Task: estimate the BLYP+D3(BJ) result for C2F4 (tetrafluoroethene) (space group P21/c, no. 14).
Answer: volume 12.2 Å^3/atom

Q: What does DFT-PBEsol give for NaBi2S3F (space group P21/m, no. 11)?
A: The volume is 22.4 Å^3/atom.